Formula	Theory	Remark	Migration energy of the substitutional silver–copper vacancy complex along [001] [eV]	Migration energy of the substitutional silver–copper vacancy complex along [1-30] [eV]
Ag migration along the Σ5 (310)[001] symmetric tilt grain boundary in fcc Cu	RPBE	the same calculation in r2SCAN missed its lab check	0.99	1.09